Crystal  System  Method  Average length of the stretching bonds [angstrom]
(101) surface of α-cristobalite SiO2 with 4.9 Q³ silanols/nm²  band of the Si-O stretch of OH bonded to Si (mixed with the bend of OH bonded to Si; motion of the slab's own bonds; 5 modes per cell) at the reacting site before the step Zn-O-H* + HfCl4 → Zn-O-HfCl3* + HCl (earlier: ZnMe2 binds at O-H and loses Me as CH4, then H2O replaces the grafted group's Me with OH, releasing CH4), 1.6 nm² cell  rev-vdW-DF2  1.638